| crystal | space group | system | theory | result |
|---|---|---|---|---|
| blue gold (In2Au) | - | at 4 GPa | PBE | density of electronic states g(E) within roughly 0.2 eV on either side of the Fermi level 0.349 states/eV per atom; average band velocity magnitude at E_F 11.34 10⁵ m/s; Voigt–Reuss–Hill shear modulus 21.27 GPa; polycrystalline Young's modulus (Hill) 58.42 GPa; elastic stiffness coefficient c11 101.1 GPa; elastic stiffness coefficient c12 64.84 GPa |
| D022 Al3Ti | - | - | r2SCAN | density of electronic states g(E) within roughly 0.2 eV on either side of the Fermi level 0.405 states/eV per atom; average band velocity magnitude at E_F 5.039 10⁵ m/s |
| kotulskite (PdTe) | P63/mmc | -0.75% biaxial strain in the (0001) plane | PBEsol | density of electronic states g(E) within roughly 0.2 eV on either side of the Fermi level 0.496 states/eV per atom; average band velocity magnitude at E_F 5.872 10⁵ m/s; unscreened plasma energy averaged over polarisation directions 5.867 eV; ω_p (basal plane) 5.321 eV; Drude plasma energy ħω_p along the c axis 6.829 eV; ρ_0λ averaged over transport directions 9.553 10⁻¹⁶ Ω m² |
| trigonal TaWN2 | P3m1 | - | optB86b-vdW | density of electronic states g(E) within roughly 0.2 eV on either side of the Fermi level 0.765 states/eV per atom; average band velocity magnitude at E_F 2.561 10⁵ m/s |